Calculated properties

According to r2SCAN+rVV10, Ba3HgIn (Cmcm) has a formation energy of -0.49 eV/atom.
At the r2SCAN meta-GGA level, the (10-12) surface plane of Ti4AlCO2 (P6_3/mmc) shows a work function of 3.31 eV.